First-principles data

## AuCoSe2 (space group P2_1/m, monoclinic)
r2SCAN results
dNN(Co–Se): 2.36 angstrom
dNN(Au–Se): 2.43 angstrom

## CaCrLi2O4 (space group I-42m, tetragonal)
r²SCAN+U results
dNN(Cr–O): 1.78 angstrom
dNN(Li–O): 1.96 angstrom
dNN(Ca–O): 2.38 angstrom

## Al3Ni2Pt (space group P-3m1, trigonal)
r2SCAN results
dNN(Ni–Al): 2.44 angstrom
dNN(Pt–Al): 2.55 angstrom

## HfMg2N4Sn (space group P2/m, monoclinic)
r2SCAN results
dNN(Hf–N): 2.20 angstrom
dNN(Sn–N): 2.20 angstrom
dNN(Mg–N): 2.25 angstrom

## Ga4Ir2Sr3 (space group C2/m, monoclinic)
r2SCAN results
dNN(Ir–Ga): 2.46 angstrom
dNN(Sr–Ga): 3.23 angstrom

## F6MoNa (space group C2/m, monoclinic)
r²SCAN+U results
dNN(Mo–F): 1.88 angstrom
dNN(Na–F): 2.25 angstrom

## BaCeCs2Se4 (space group P2/m, monoclinic)
r²SCAN+rVV10 results
dNN(Ce–Se): 2.83 angstrom
dNN(Ba–Se): 3.22 angstrom
dNN(Cs–Se): 3.52 angstrom

## Ca3Ga2Pt4 (space group C2/m, monoclinic)
r2SCAN results
dNN(Pt–Ga): 2.50 angstrom
dNN(Ca–Pt): 2.96 angstrom